First-principles data

PBEsol+D3(BJ) run on KNa3SiCN4 (Cm) (remark: doubtful: it includes the strain energy of another functional's geometry) finished: mixing energy relative to K4SiCN4 and Na4SiCN4 in the C2/m structure = 21.83 meV per atom